A neutral In-site vacancy (site 2 of 4) in ordered InP0.5As0.5 in No. 9 (32-atom cell, from the pure elements) was studied in DFT (LDA) (remark: doubtful: it includes the strain energy of another functional's geometry), where its defect formation energy equals 4.18 eV. Within DFT-PBEsol, a neutral Ba-site vacancy in Au2BaO2 in No. 141 (30-atom cell) is found to have a calculated largest eigenvalue gap in the neighborhood of the Fermi level of 1.592 eV and a calculated energy separation between the highest filled and lowest empty states of 0.000 eV.